[rev-vdW-DF2] CH3C(O)2CHC(CH3)O adsorbed on Cu(111): shortest bond from adsorbate O to surface Cu = 1.96 Å, longest C-C bond length within the adsorbate = 1.53 Å, longest C-O bond length within the adsorbate = 1.45 Å